Calculated properties

Hf₃TiS₄Se₄ (space group Pm), sheet, 2-layer
functional: HSE06+D3
theoretical Eg (direct): 1.077 eV

Sr₂AsI, (11-20) film, around 9 Å in thickness, indices relative to the ordered structure's axes, outermost As exchanged for N
functional: HSE06
theoretical Eg (direct): 1.587 eV